Simulation summary

CsInBiH [P3m1], (11-20) surface, 7.1 Å film by DFT (PBEsol) → electron affinity 2.73 eV
VNICl₃, S incorporated on the Cl sublattice (S_Cl) (site 3 of 3) in a sheet, 5.56% S substitution by optPBE-vdW (remark: doubtful) → electron affinity 6.28 eV
ZrAg₂Sr₂S₅ [#12], (010) facet, film 5.8 angstroms in thickness by DFT (PBEsol) → electron affinity 4.58 eV
MgSn4ZnO6 [Cm], sheet, 2 layers by DFT (r2SCAN) (remark: doubtful) → electron affinity 3.37 eV
lisiguangite (BiPtCuS₃), (001) facet, film 12.5 angstroms in thickness by hybrid DFT (HSE06) → electron affinity 4.00 eV
CdHgSe2 [Cm], (010) surface, 8.7 Å film by HISS → electron affinity 4.35 eV
HgCd₂O₃ [#166], (112̄0) facet, film 3.4 angstroms in thickness by vdW-DF2 → electron affinity 4.55 eV
ordered Mg₀.₄Cd₀.₆Te [#160], (112̄0) facet, film 9.2 angstroms in thickness by hybrid DFT (HSE06) → electron affinity 3.47 eV